Task: estimate the DD-r2SCAN result for interstitial H next to interstitial H (H_{i}–H_{i}) in monoclinic HfO2 (space group P21/c, No. 14) (N↑ − N↓ equivalent to 1 μB at q = -1 and 0 μB at q = -2, higher-lying local minimum at q = -1) (remark: one charge is never the lowest (negative U); it has rearranged away from the named sites; the pair isn't bound at some charges).
Answer: total mass-weighted distortion ΔQ (-1/-2) 3.68 amu^½ Å and maximum atomic displacement between charge states -1 and -2 0.53 angstrom

Q: What does DD-r2SCAN give for interstitial Ag (Ag_{i}) in beta-Si3N4 (μ_tot(q = 0) = 1 μB, μ_tot(q = -1) = 0 μB)?
A: The total mass-weighted distortion ΔQ (0/-1) is 2.13 amu^½ Å and the maximum atomic displacement between charge states 0 and -1 is 0.26 angstrom.

Task: estimate the DD-r2SCAN result for interstitial Ni next to a substitutional S impurity (Ni_{i}–S_{Si}) in Si (μ_tot(q = +2) = 0 μB, μ_tot(q = +1) = 1 μB).
Answer: total mass-weighted distortion ΔQ (+2/+1) 1.29 amu^½ Å and maximum atomic displacement between charge states +2 and +1 0.12 angstrom

Task: estimate the HSE06 result for interstitial Ir in alpha-quartz SiO2 (space group P3221) (net spin 0 μB at charge +3 and 1 μB at charge +2, in a metastable form at charge +2) (remark: an unsure charge correction).
Answer: total mass-weighted distortion ΔQ (+3/+2) 7.22 amu^½ Å and maximum atomic displacement between charge states +3 and +2 0.36 angstrom